Within HSE, BaCd2As2 [I4/mmm] is found to have a net magnetization of 0.00 Bohr magnetons per atom.

BaRu2Sb2 [I4/mmm] was studied in GGA-PBE, where its net magnetization equals 0.00 Bohr magnetons per atom.

As2O3 [P42/mbc] was studied in GGA-PBE, where its net magnetization equals 0.00 Bohr magnetons per atom.

CaTiFe4P4 [P4/mmm] was studied in r2SCAN+rVV10, where its net magnetization equals 0.00 Bohr magnetons per atom.

CsLi2NbS4 [I-42m] was studied in r²SCAN, where its net magnetization equals 0.00 Bohr magnetons per atom.

Within r²SCAN, CsLa2CuTe4 [Cmcm] is found to have a net magnetization of 0.00 Bohr magnetons per atom.

Within r²SCAN, Cr3OsO6(OH)2 [C2/m] is found to have a net magnetization of 0.86 Bohr magnetons per atom.

D024 ZrPt3 [P63/mmc] was studied in GGA-PBE, where its net magnetization equals 0.00 Bohr magnetons per atom.

Within r²SCAN, KZn4P3 [P4/mmm] is found to have a net magnetization of 0.00 Bohr magnetons per atom.

Nb2I7Br [Cc] was studied in r2SCAN+D4, where its net magnetization equals 0.00 Bohr magnetons per atom.

Within r²SCAN, Ca5Ge3H [I4/mcm] is found to have a net magnetization of 0.10 Bohr magnetons per atom.

Within BEEF-vdW, CrB-type NbB [Cmcm] is found to have a net magnetization of 0.00 Bohr magnetons per atom.

Na2Cr2GeO6 [C2] was studied in GGA-PBE, where its net magnetization equals 0.00 Bohr magnetons per atom.

Within r²SCAN, Ag2RuTaO6 [R-3] is found to have a net magnetization of 0.00 Bohr magnetons per atom.

Within r2SCAN+rVV10, Cs2Se [P-3m1] is found to have a net magnetization of 0.00 Bohr magnetons per atom.

Within r2SCAN+U, CuFeF5 [P-1] is found to have a net magnetization of 0.00 Bohr magnetons per atom.

Within r2SCAN+rVV10, CuMg2O2Cl2 [I4/mmm] is found to have a net magnetization of 0.00 Bohr magnetons per atom.

Ba2Cu2MnO2Te2 [I4/mmm] was studied in r²SCAN, where its net magnetization equals 0.00 Bohr magnetons per atom.

Ca4CoO5 [I4/m] was studied in r2SCAN+U+rVV10, where its net magnetization equals 0.00 Bohr magnetons per atom.

Within GGA-PBE, CsU2Te6 [Immm] is found to have a net magnetization of 0.46 Bohr magnetons per atom.

Within r2SCAN+rVV10, CrBO3 [R-3c] is found to have a net magnetization of 0.00 Bohr magnetons per atom.

PbTcO4 [I41/a] was studied in r²SCAN, where its net magnetization equals 0.00 Bohr magnetons per atom.

CO2 [Cmce] was studied in r2SCAN+rVV10, where its net magnetization equals 0.00 Bohr magnetons per atom.

Within r²SCAN, UNi4Al [Cmmm] is found to have a net magnetization of 0.00 Bohr magnetons per atom.